Computed values

crystal & system & theory & remark & result \\
\hline
aqueous reaction of water with the SiO$_{2}$ model cluster Si(OSiH$_{3}$)$_{2}$Cl-OSiH$_{3}$ that breaks the Si–O bond & 3 further explicit waters, in pure water, associative path & ωB97M-V/SMD//B3LYP-D4 & this method missed its lab check & electronic energy ΔE of the prereaction complex referenced to the free reactants -26.5 kJ mol⁻¹; electronic energy of the first saddle point (Si–O bond formation) measured from the separated reactants -12.0 kJ mol⁻¹; electronic energy of INT1 (adduct) relative to the isolated reactants -24.2 kJ mol⁻¹; electronic energy of TS2 (H transfer) relative to the separated reactants 6.9 kJ mol⁻¹; E$_{el}$(INT2, adduct) − E$_{el}$(separated reactants) -5.7 kJ mol⁻¹; E$_{elec}$(TS3, H transfer) − ΣE_elec(isolated reactants) -1.4 kJ mol⁻¹ \\
the aqueous cleavage of the Si-O bond of Si(OH)3-OAl(OH)3⁻ (a cluster model of a silicate of Al) by HF with H3O⁺ & 3 further explicit waters, etchant at 1 mol/L, its parts already together, associative path & ωB97M-V/SMD//B3LYP-D4 & this method missed its lab check; includes the metal's uptake of water; the metal may hold too few waters; forms with a further bridge, which can be much lower, were left out & electronic energy ΔE of the prereaction complex referenced to the free reactants -118.1 kJ mol⁻¹; electronic energy of the first saddle point (Si–F bond formation) measured from the separated reactants -82.7 kJ mol⁻¹; electronic energy of INT1 (adduct) relative to the isolated reactants -89.3 kJ mol⁻¹; relative electronic energy of TS2 (2 H transfers, separated reactants as zero) -85.0 kJ mol⁻¹; E$_{el}$(INT2, adduct) − E$_{el}$(separated reactants) -116.1 kJ mol⁻¹; E$_{elec}$(TS3, H transfer) − ΣE_elec(isolated reactants) -67.1 kJ mol⁻¹ \\
the aqueous cleavage of the Si-O bond of Si(OH)2F-OSi(OH)3 (a cluster model of SiO2) by H2O2 (keeping its O-O bond) & 3 further explicit waters, etchant at 1 mol/L, associative path & ωB97M-V/SMD//B3LYP-D4 & this method missed its lab check & electronic energy ΔE of the prereaction complex referenced to the free reactants -65.8 kJ mol⁻¹; electronic energy of the first saddle point (Si–O bond making with H transfer) relative to the separated-reactant asymptote -24.8 kJ mol⁻¹; electronic energy of INT1 (adduct) relative to the isolated reactants -32.7 kJ mol⁻¹; electronic energy of TS2 (H transfer) relative to the separated reactants -1.5 kJ mol⁻¹; E$_{el}$(INT2, adduct) − E$_{el}$(separated reactants) -5.1 kJ mol⁻¹; electronic energy of the third transition state (Si–O bond breaking) with respect to the separated reactants 6.2 kJ mol⁻¹ \\
OH⁻-induced splitting of SiH(OH)$_{2}$-GeH$_{3}$ (SiGe model cluster) at its Si–Ge bond under aqueous conditions & 3 further explicit waters, etchant at 1 mol/L, associative path & ωB97M-V/SMD//B3LYP-D4 & this method missed its lab check & electronic energy ΔE of the prereaction complex referenced to the free reactants -85.8 kJ mol⁻¹; electronic energy of the first saddle point (Si–O bond formation) measured from the separated reactants -36.9 kJ mol⁻¹; electronic energy of INT1 (adduct) relative to the isolated reactants -72.3 kJ mol⁻¹; relative electronic energy of TS2 (Si-Ge scission, separated reactants as zero) -70.9 kJ mol⁻¹; ΔE$_{elec}$ of INT2 (bond broken, new group on the center) vs. separated reactants -123.8 kJ mol⁻¹; E$_{elec}$(TS3, H transfer) − ΣE_elec(isolated reactants) -82.2 kJ mol⁻¹ \\
aqueous cleavage of the B-O bond of B(OH)2-OPO(OH)2 (a cluster model of borophosphosilicate glass) by HF with H3O⁺ & 3 further explicit waters, etchant at 1 mol/L, its parts already together, associative path & ωB97M-V/SMD//B3LYP-D4 & this method missed its lab check & electronic energy ΔE of the prereaction complex referenced to the free reactants -64.1 kJ mol⁻¹; electronic energy of the first saddle point (B–F bond formation) measured from the separated reactants -42.6 kJ mol⁻¹; adduct-intermediate electronic energy measured from the reactants at infinite separation -87.9 kJ mol⁻¹; relative electronic energy of TS2 (B-O scission, separated reactants as zero) -68.2 kJ mol⁻¹; electronic energy of the product complex relative to the isolated reactants -77.8 kJ mol⁻¹ \\
aqueous Si–N bond hydrolysis in the silicon nitride model cluster Si(NH$_{2}$)$_{3}$-N(SiH$_{3}$)$_{2}$ with assistance from H$_{2}$PO$_{4}$⁻ & 3 further explicit waters, etchant at 1 mol/L, associative path & ωB97M-V/SMD//B3LYP-D4 & this method missed its lab check & electronic energy ΔE of the prereaction complex referenced to the free reactants -33.9 kJ mol⁻¹; electronic energy of the first saddle point (Si–O bond formation) measured from the separated reactants -12.5 kJ mol⁻¹; electronic energy of INT1 (adduct) relative to the isolated reactants -57.4 kJ mol⁻¹; electronic energy of TS2 (H transfer) relative to the separated reactants -54.2 kJ mol⁻¹; E$_{el}$(INT2, adduct) − E$_{el}$(separated reactants) -73.7 kJ mol⁻¹; E$_{elec}$(TS3, H transfer) − ΣE_elec(isolated reactants) -29.2 kJ mol⁻¹ \\
attack of an F⁻ ion on GeH$_{2}$(GeH$_{3}$)–H (a cluster mimicking germanium) with Ge–H bond cleavage under aqueous conditions & 3 further explicit waters, etchant at 1 mol/L, direct path with no adduct & ωB97M-V/SMD//B3LYP-D4 & this method missed its lab check & electronic energy ΔE of the prereaction complex referenced to the free reactants -20.7 kJ mol⁻¹; electronic energy of the transition state relative to the separated reactants (Ge-F forms, Ge-H breaks and H transfer) 122.9 kJ/mol; electronic energy of the product complex relative to the isolated reactants 14.9 kJ mol⁻¹ \\
aqueous cleavage of the Si-F bond of Si(OSiH3)3-F (a cluster model of fluorinated SiO2) by HO2⁻ (keeping its O-O bond) & 3 further explicit waters, etchant at 1 mol/L, associative path & ωB97M-V/SMD//B3LYP-D4 & this method missed its lab check & electronic energy ΔE of the prereaction complex referenced to the free reactants -46.5 kJ mol⁻¹; adduct-intermediate electronic energy measured from the reactants at infinite separation -96.5 kJ mol⁻¹; relative electronic energy of TS2 (Si-F scission, separated reactants as zero) -64.1 kJ mol⁻¹; electronic energy of the product complex relative to the isolated reactants -73.3 kJ mol⁻¹ \\
the aqueous cleavage of the Si-O bond of Si(CH3)-O at a corner of the cage Si4O6, whose other corners bear H (a cluster model of a low-k organosilicate) by H3PO4 & 3 further explicit waters, etchant at 1 mol/L, associative path & ωB97M-V/SMD//B3LYP-D4 & this method missed its lab check & electronic energy ΔE of the prereaction complex referenced to the free reactants -33.6 kJ mol⁻¹; electronic energy of the first saddle point (Si–O bond making with H transfer) relative to the separated-reactant asymptote 4.3 kJ mol⁻¹; adduct-intermediate electronic energy measured from the reactants at infinite separation -4.4 kJ mol⁻¹; electronic energy of the second transition state (Si–O bond breaking with 2 hydrogen transfers) with respect to the isolated reactants 9.4 kJ mol⁻¹; electronic energy of the product complex relative to the isolated reactants -106.4 kJ mol⁻¹ \\
aqueous cleavage of the Ge-H bond of GeH(GeH3)2-H (a cluster model of germanium) by OH⁻ with N(CH3)4⁺ & 3 further explicit waters, etchant at 1 mol/L, its parts already together, direct path with no adduct & ωB97M-V/SMD//B3LYP-D4 & this method missed its lab check & electronic energy ΔE of the prereaction complex referenced to the free reactants -31.8 kJ mol⁻¹; electronic energy of the reaction intermediate (bond broken, new group bound to the centre) relative to the isolated reactants 51.0 kJ mol⁻¹; electronic energy of TS2 (H transfer) relative to the separated reactants 62.2 kJ mol⁻¹; electronic energy of the product complex relative to the isolated reactants -17.4 kJ mol⁻¹ \\
OH⁻-induced splitting of Si(GeH$_{3}$)$_{3}$-GeH$_{3}$ (SiGe model cluster) at its Si–Ge bond under aqueous conditions & 3 further explicit waters, etchant at 1 mol/L, associative path & ωB97M-V/SMD//B3LYP-D4 & this method missed its lab check & electronic energy ΔE of the prereaction complex referenced to the free reactants -27.8 kJ mol⁻¹; electronic energy of the first saddle point (Si–O bond formation) measured from the separated reactants -14.3 kJ mol⁻¹; electronic energy of INT1 (adduct) relative to the isolated reactants -32.2 kJ mol⁻¹; ΔE$_{elec}$ of INT2 (bond broken, new group on the center) vs. separated reactants -31.9 kJ mol⁻¹; E$_{elec}$(TS3, H transfer) − ΣE_elec(isolated reactants) -11.0 kJ mol⁻¹; electronic energy of the product complex relative to the isolated reactants -93.6 kJ mol⁻¹ \\